First-principles data

With HSE06, we obtain for C on O's site with added H near the interface of amorphous SiO2 on amorphous InGaZnO4 (2.5 Å into the amorphous InGaZnO4 from interface 2) (remark: one site in one model; includes a wider rearrangement of the stack; an unsure charge correction; its depth differs with its charge; not checked against measurements) a binding energy E_b referenced to an isolated H atom, positive for a bound state, with the defect charge unchanged at +3 of 3.53 eV.